{"compound": "Mg2Co2Sn", "space_group": "P4/mbm, No. 127", "method": "r2SCAN meta-GGA", "first-neighbor distance r(Co–Co) [angstrom]": 2.20, "first-neighbor distance r(Co–Sn) [angstrom]": 2.52, "first-neighbor distance r(Mg–Co) [angstrom]": 2.80}
{"compound": "Hf2TiNi4As4", "space_group": "Pm", "method": "r2SCAN meta-GGA", "Hf 5d orbital occupancy per atom": 3.2, "centroid of the occupied Hf 5d PDOS (E_F = 0) [eV]": -3.42, "Ti 3d orbital occupancy per atom": 3.0, "centroid of the occupied Ti 3d PDOS (E_F = 0) [eV]": -2.33, "Ni 3d orbital occupancy per atom": 8.9, "centroid of the occupied Ni 3d PDOS (E_F = 0) [eV]": -2.36}
{"compound": "C4H6N2O4", "space_group": "P-1, No. 2", "method": "HSE06 hybrid DFT", "calculated VBM–CBM gap [eV]": 4.67}
{"compound": "Ca3Zn3In", "space_group": "C2/m, No. 12", "method": "r2SCAN meta-GGA", "Zn 3d orbital occupancy per atom": 10, "centroid of the occupied Zn 3d PDOS (E_F = 0) [eV]": -7.34, "In 5s orbital occupancy per atom": 1.6, "centroid of the occupied In 5s PDOS (E_F = 0) [eV]": -5.46, "In 5p orbital occupancy per atom": 3.4, "centroid of the occupied In 5p PDOS (E_F = 0) [eV]": -2.07}
{"compound": "V4CrFe", "space_group": "C2/m, No. 12", "method": "r2SCAN meta-GGA", "formation energy from the elements [eV atom⁻¹]": -0.06}
{"compound": "ScNb2Ga2", "space_group": "P4/mbm, No. 127", "method": "r2SCAN meta-GGA", "rigidity modulus [GPa]": 90.7, "elastic modulus (E) [GPa]": 224, "Poisson's ratio": 0.23, "density [g/cc]": 6.98, "hydrostatic bulk modulus [GPa]": 140, "A_U": 0.38}
{"compound": "C12H10CdN2O4", "space_group": "I4122, No. 98", "method": "r²SCAN+rVV10", "first-neighbor distance r(H–C) [angstrom]": 1.08, "first-neighbor distance r(C–O) [angstrom]": 1.26, "first-neighbor distance r(N–C) [angstrom]": 1.34, "first-neighbor distance r(C–C) [angstrom]": 1.38, "first-neighbor distance r(N–Cd) [angstrom]": 2.32}
{"compound": "Y2Rh4Sn3", "space_group": "Cmce, No. 64", "method": "r2SCAN meta-GGA", "formation energy from the elements [eV atom⁻¹]": -0.79}